Computed values

We ran RPBE on r²SCAN geometries on one impact of a neutral 50 eV Kr atom on fluorinated (-111) facet of m-HfO2 carrying 18.3 F per nm² (normal incidence, impact parameter 1.14 Å to F (1.0 Å above the top) and 1.30 Å to Hf (0.5 Å below the top), slab at 0 K) (remark: not checked against measurements; a longer run might end differently; one trajectory, not a mean; too near zero to tell its sign) and found that its energy of the relaxed post-impact slab and all outgoing species at rest, relative to the initial slab plus the isolated projectile is -0.08 eV.
We ran RPBE on r²SCAN geometries on one impact of a neutral 25 eV Ar atom on (0001) surface of α-quartz SiO2 with 9.7 geminal silanols per nm², after 6.3 OH/nm² have been substituted by F (incidence along the surface normal, lateral distance 0.42 Å to an F at the top and 1.70 Å to a H 0.1 Å below the top, slab temperature 0 K) (remark: not checked against measurements; one trajectory, not a mean) and found that its energy of the relaxed post-impact slab and all outgoing species at rest, relative to the initial slab plus the isolated projectile is 4.33 eV.
We ran RPBE on r²SCAN geometries on one impact of a neutral 35 eV Ar atom on (100)-oriented Si slab with a 2×1 reconstruction and every dimer atom singly terminated by F (θ = 0°, impact point 0.1 Å from the topmost atom, F, trajectory 0.11 Å from F sitting 1.5 Å above the top and 0.60 Å from top-level Si, T = 0 K) (remark: not checked against measurements; a longer run might end differently; one trajectory, not a mean) and found that its energy of the relaxed post-impact slab and all outgoing species at rest, relative to the initial slab plus the isolated projectile is 3.18 eV.